Computed values

When ScAlPAs [No. 160] (biaxial ε_∥ = -1%, (11-20) plane) is calculated with r2SCAN meta-GGA (remark: without LO-TO splitting), the highest zone-center phonon is 428 cm⁻¹.
When ordered Cd0.25Hg0.25Zn0.5Se [No. 8] (-1% uniaxial strain parallel to [100]) is calculated with DFT (PBEsol) (remark: without LO-TO splitting), the highest zone-center phonon is 210 cm⁻¹.
When PtCu2 [Fm-3m] is calculated with r2SCAN meta-GGA (remark: without LO-TO splitting), the highest zone-center phonon is 198 cm⁻¹.
We ran PET-OMAD-S (machine-learned potential) on Ga2AlSbTe3 [No. 8] (remark: without LO-TO splitting) and found that its highest zone-center phonon is 356 cm⁻¹.
We ran DFT (PBEsol) on La3Zn2Ga [P4/mmm] (-1.5% biaxial strain in the (100) plane) (remark: without LO-TO splitting) and found that its highest zone-center phonon is 127 cm⁻¹.
We ran r2SCAN meta-GGA on Y2LuAlO [P4/mmm] (at 15 GPa) (remark: without LO-TO splitting) and found that its highest zone-center phonon is 538 cm⁻¹.
We ran PET-OMAD-S+D3(BJ) (machine-learned potential) on SnCl3 [No. 12] (remark: without LO-TO splitting) and found that its highest zone-center phonon is 375 cm⁻¹.
We ran HSE06 hybrid DFT on Zr2CuP [No. 38] (remark: without LO-TO splitting) and found that its highest zone-center phonon is 350 cm⁻¹.
When NiV2Te4 [No. 12] is calculated with r2SCAN meta-GGA (remark: without LO-TO splitting), the highest zone-center phonon is 281 cm⁻¹.
When Cs2MoOF5 [No. 107] is calculated with PET-OMat-S+D3(BJ) (machine-learned potential) (remark: without LO-TO splitting), the highest zone-center phonon is 848 cm⁻¹.
When PtSi2 [No. 225] is calculated with DFT (PBEsol) (remark: without LO-TO splitting), the highest zone-center phonon is 303 cm⁻¹.
We ran DFT (PBEsol) on Ag2Cu2TiTe4 [No. 121] (biaxial ε_∥ = -1.5%, (001) plane) (remark: without LO-TO splitting) and found that its highest zone-center phonon is 277 cm⁻¹.
When ordered PbSe0.8Te0.2 [No. 12] (+1.5% uniaxial strain parallel to [001]) is calculated with GFN1-xTB (tight binding) (remark: without LO-TO splitting), the highest zone-center phonon is 179 cm⁻¹.
We ran HSE06 hybrid DFT on δ-NbNi3 (remark: without LO-TO splitting) and found that its highest zone-center phonon is 269 cm⁻¹.
We ran HSE06 hybrid DFT on ScPtCuIn [No. 216] (in the unit cell of ScPtPdIn) (remark: without LO-TO splitting) and found that its highest zone-center phonon is 217 cm⁻¹.
We ran r2SCAN meta-GGA on ordered Mg0.5Cd0.25Zn0.25S [No. 160] (remark: without LO-TO splitting) and found that its highest zone-center phonon is 376 cm⁻¹.
When ZrNiCuSi2 [I-4m2] is calculated with SevenNet-0 (machine-learned potential) (remark: without LO-TO splitting), the highest zone-center phonon is 510 cm⁻¹.
We ran r2SCAN meta-GGA on NbOsBi [No. 216] (in the unit cell of NbOsSb) (remark: without LO-TO splitting) and found that its highest zone-center phonon is 202 cm⁻¹.
When TiCoGe [P-62m] (+3.6% biaxial strain in the (0001) plane) is calculated with r2SCAN meta-GGA (remark: doubtful; without LO-TO splitting), the highest zone-center phonon is 308 cm⁻¹.
We ran HSE06 hybrid DFT on SrInN [P4/nmm] (remark: without LO-TO splitting) and found that its highest zone-center phonon is 630 cm⁻¹.
We ran HSE06 hybrid DFT on Gd3ScO [No. 221] (4.5 GPa) (remark: not the ground state; without LO-TO splitting) and found that its highest zone-center phonon is 298 cm⁻¹.
We ran PET-MAD-S 1.6 (machine-learned potential) on ottemannite (tin sesquisulfide) (+0.5% uniaxial strain parallel to [010]) (remark: without LO-TO splitting) and found that its highest zone-center phonon is 322 cm⁻¹.
We ran HSE06+D3(BJ) on YZnAsS [No. 166] (remark: without LO-TO splitting) and found that its highest zone-center phonon is 330 cm⁻¹.
When ordered Sc0.5Al0.5N [No. 160] (+1% uniaxial strain parallel to [0001]) is calculated with DFT (PBEsol) (remark: without LO-TO splitting), the highest zone-center phonon is 678 cm⁻¹.